Simulation summary

Q: What does r2SCAN+rVV10 give for the (010) surface of BaCuScTe3 (space group Cmcm)?
A: The surface energy σ is 0.64 J m-2.